First-principles data

crystal	case	method	remark	result
AlOF in amorphous form	ligand transfer F* + SiHCl(CH3)2 → H* + SiFCl(CH3)2, which hands H to a top Al atom (originally bonded to 4 F and 2 O), in-plane supercell area: 1.39 nm2	r2SCAN+rVV10	one site of one small amorphous model; the starting site has a lower form	Bader charge of the reacting Al atom at the transition state 2.59 e; Bader charge of the reacting F atom at the transition state -0.90 e; Bader charge of the reacting Si atom at the transition state 2.96 e; Bader charge of the reacting H atom at the transition state -0.72 e
(101) surface of α-cristobalite SiO2 with 4.9 Q³ silanols per nm²	reaction B-O-H* + AlMe3 → B-O-AlMe2* + CH4 (next cycle's ligand exchange; following O-H* + BCl3 → O-BCl2* + HCl and then O-BCl2* + H2O → O-BCl(OH)* + HCl and then O-BCl(OH)* + H2O → O-B(OH)2* + HCl; the grafted B is bonded to one O of the surface), computational cell spanning 1.63 nm^2	r2SCAN+rVV10	charges from the smooth valence density	Bader charge of the reacting Al atom at the transition state 2.32 e; Bader charge of the reacting C atom at the transition state -0.55 e
clean AlN(10-10) surface	reaction GeH4(g) → GeH3* + H* (dissociative adsorption; GeH3 goes to the N atom and H to the Al atom) at two bonded surface atoms (bare Al and bare N), 1.23 nm² simulation cell	r2SCAN+rVV10	-	Bader charge of the reacting Al atom at the transition state 2.48 e; Bader charge of the reacting N atom at the transition state -2.35 e; Bader charge of the reacting Ge atom at the transition state 1.47 e; Bader charge of the reacting H atom at the transition state -0.61 e